Simulation summary

formula; space group; system; theory; remark; surface formation energy [J/m²]
PdIn; C2/m; (1 0 0) slab, film 17.7 angstroms in thickness; DFT-PBEsol; -; 1.54
Sr2Pt2InSn3; Cm; (0 1 0) slab, film 6.6 angstroms in thickness; DFT-r2SCAN; -; 0.92
In2GaPSb2; P3m1; (11-20) slab, film 4.4 angstroms in thickness; MACE-MPA-0 (machine-learned potential); -; 0.36
GaSb; R-3m; (10-11) surface, 11.1 Å film; DFT-PBEsol; -; 0.87
ordered Cs0.5K0.5C; Pnma; (0 1 0) slab, film 14.6 angstroms in thickness; DFT-PBEsol; -; 0.27
SrAg2S2; P-3m1; (0001) slab, film 13.8 angstroms in thickness; DFT-HSE06; -; 0.29
MgZn2WN4; I-42m; (1 0 0) slab, film 4.7 angstroms in thickness; r2SCAN+rVV10+SOC; doubtful: it includes the strain energy of another functional's geometry; 2.42
La3Ni7Cu2; C2/m; (1 0 0) slab, film 8.2 angstroms in thickness; DFT-PBEsol; -; 1.51